Within r2SCAN, strontium iron gold phosphide (Sr2FeAuP2) (space group P-6m2) (remark: not the ground state; doubtful) is found to have a ΔEf of -0.8 eV/atom.